formula; system; functional; remark; In 3d core-level shift (CLS) from the mean In binding energy in the pristine film [eV]
amorphous InGaZnO4 (cooled at 3 K/ps); "In atom (neighbours O at 2.10, 2.12, 2.14, 2.16, 2.20 and 2.49 Å; nearest metal Ga at 3.34 Å; 2.63 Å from the defect) at interstitial H (charge +1; as a hydroxyl; nearest metals Zn at 2.4 Å, Zn at 2.5 Å, In at 2.6 Å, In at 2.8 Å and Ga at 3.3 Å)"; HSE06 ΔSCF on r²SCAN geometries; "not checked against measurements; a learned potential made the glass; without the cell's charged background, about 0.2 eV higher per unit of positive charge"; 0.15